{"formula": "C2H8Cl2CuN4", "sg": "C2/c", "case": "(11-1) surface, ending in 3 N over H2N, from the bulk band edges", "xc": "HSE06 hybrid DFT", "ionisation energy [eV]": 7.4}
{"formula": "(001) RbNaLi6Si2O8 surface", "sg": "C2/m", "case": "terminated by Rb over 2 O", "xc": "r2SCAN meta-GGA", "surface energy σ [J/m2]": 0.6}
{"formula": "AgInTeS", "sg": "Cc", "case": "substitutional F on the S site (F_S)", "xc": "r2SCAN+rVV10 with HSE06 band edges", "(+/−) defect level above the top of the valence band [eV]": 0.93, "(+/−) defect level below the bottom of the conduction band [eV]": 0.22}
{"formula": "β-Si3N4", "case": "Hf-Ge pair (Hf_Si–Ge_Si)", "xc": "HSE06 hybrid DFT", "remark": "shallow levels aren't counted", "highest thermodynamically stable charge state [e]": 0, "lower limit of the stable charge-state range [e]": -2}
{"formula": "alpha-Al2O3", "sg": "R-3c", "case": "Ge on Al's site next to N on O's site", "xc": "HSE06 hybrid DFT", "net spin moment at charge +2 [μB]": 0, "net spin moment at charge +1 [μB]": 1, "net spin moment at charge 0 [μB]": 0, "net spin moment at charge -2 [μB]": 0}
{"formula": "Al3BN4", "sg": "Cm", "xc": "r2SCAN meta-GGA", "E_form [eV atom⁻¹]": -1.3}
{"formula": "diamond (C)", "case": "Fe at an interstitial site (Fe_i), in the growth limit that most favours this defect", "xc": "r2SCAN with HSE06 band edges", "formation energy E_f of the defect with charge +2 for a Fermi level at the top of the valence band [eV]": 13.37, "formation energy E_f of the defect with charge +1 for a Fermi level at the top of the valence band [eV]": 13.62, "formation energy E_f of the defect with charge 0 for a Fermi level at the top of the valence band [eV]": 15.32, "formation energy E_f of the defect with charge -1 for a Fermi level at the top of the valence band [eV]": 18.84, "formation energy E_f of the defect with charge -2 for a Fermi level at the top of the valence band [eV]": 24.36}
{"formula": "Y3C4", "sg": "P4/mnc", "case": "(100) surface, ending in Y3C3 over 2 C, Y3C3, Y3C4, Y3C3, 2 C, Y3C3, Y3C3, 2 C, Y3C3, Y3C4, Y3C3, 2 C, Y3C3 and 2 Y", "xc": "r2SCAN meta-GGA", "surface energy σ [J/m2]": 1.4}
{"formula": "(100) CaYAu2Ga4 surface", "sg": "Amm2", "case": "terminated by half a layer of CaAu over Ga", "xc": "r2SCAN meta-GGA", "surface energy σ [J/m2]": 1.2}
{"formula": "(101) C3H4KN3OS3 surface", "sg": "P-1", "case": "terminated by KH over 2 O, S, H and KC6H6N5S2", "xc": "r2SCAN+rVV10", "direction-averaged surface stress (tensile positive) [N/m]": 0.0}
{"formula": "half-Heusler TiNiSb", "case": "neutral Ti vacancy (V_Ti), Ti-rich conditions", "xc": "r2SCAN meta-GGA", "defect formation enthalpy ΔHf [eV]": -0.5}
{"formula": "BaNb4O6", "sg": "P4/mmm", "case": "O vacancy hopping, path: the easiest that leads in all three directions", "xc": "r2SCAN on a learned potential's paths", "Em (3D) [eV]": 4.02}
{"formula": "Rb3Tl2I5", "sg": "C2/m", "case": "substitutional Pb on the Tl site (Pb_Tl)", "xc": "HSE06 hybrid DFT", "(+/0) defect level above the top of the valence band [eV]": 2.97, "donor ionization energy (+/0) [eV]": 0.83, "acceptor ionization energy (0/−) [eV]": 3.05, "(0/−) defect level below the bottom of the conduction band [eV]": 0.75, "(−/2−) defect level above the top of the valence band [eV]": 3.65, "(−/2−) defect level below the bottom of the conduction band [eV]": 0.16}
{"formula": "(10-12) CaAl2Si2-type BaCd2As2 surface", "case": "terminated by half a layer of Ba over Cd, from the bulk band edges", "xc": "r2SCAN+rVV10", "E_vac − E_CBM [eV]": 2.6}
{"formula": "Ti3B4", "sg": "Immm", "case": "dilute substitutional Ba on the Ti site (Ba_Ti)", "xc": "r2SCAN meta-GGA", "solution energy E_sol at solute saturation [eV]": 7.62, "relaxation volume ΔV_rel [Å³ per solute atom]": 9.9}
{"formula": "(001) MgP4 surface", "sg": "P21/c", "case": "terminated by half a layer of P over Mg and, on the other side, terminated by half a layer of P over 2 P", "xc": "r2SCAN meta-GGA", "surface energy γ̄ (mean of top and bottom surfaces) [J/m2]": 1.06, "half the trace of the mean surface stress tensor (tensile positive) [N/m]": 0.2}
{"formula": "SrAlNbO5", "sg": "C2/c", "case": "(001) surface, ending in half a plane of SrAlO over O", "xc": "r2SCAN meta-GGA", "Δz of surface Sr (positive away from the slab center) [Å]": -0.50, "Δz of surface O (positive away from the slab center) [Å]": -0.23, "Δz of surface Al (positive away from the slab center) [Å]": -0.97}
{"formula": "(001) In2O3 surface", "sg": "Pbcn", "case": "terminated by half a layer of O over O and In", "xc": "r2SCAN meta-GGA", "surface energy σ [J/m2]": 1.5}
{"formula": "(TaxCr1−x)2AlC (x = 0.25)", "sg": "P63/mmc", "case": "random mixed crystal", "xc": "r2SCAN meta-GGA", "average Ta–C nearest-neighbor distance [Å]": 2.11, "average Cr–C nearest-neighbor distance [Å]": 2.02}
{"formula": "YMnSi", "sg": "P4/nmm", "case": "(103) surface, ending in Si over Y (out of YMn), Mn (out of YMn) and Si", "xc": "r2SCAN meta-GGA", "direction-averaged surface stress (tensile positive) [N/m]": 0.8}
{"formula": "(101) C2H3CuN4S surface", "sg": "P21/c", "case": "terminated by H (out of NH) over H (out of NH), C (out of CHS), HS (out of CHS), N (out of NH), CuCN, N, N (out of NH) and NH, from the bulk band edges", "xc": "r2SCAN+rVV10", "E_vac − E_CBM [eV]": 2.1}
{"formula": "(001) La2NiBi surface", "sg": "Pnma", "case": "terminated by La over Bi", "xc": "r2SCAN+rVV10", "Δz of surface La (positive away from the slab center) [Å]": -0.09}
{"formula": "Li2ZnSnSe4", "sg": "Pc", "case": "N on Se's site, site 2a at 0.12 0.18 0.5, in the growth that favours it most", "xc": "r2SCAN with HSE06 band edges", "remark": "further charges may be stable", "formation energy for EF in the middle of the band gap [eV]": 2.96}
{"formula": "trigonal Te", "case": "substitutional Se atom (Se_Te), in the growth limit that most favours this defect", "xc": "r2SCAN+rVV10 with HSE06 band edges", "formation energy for EF in the middle of the band gap [eV]": 0.04}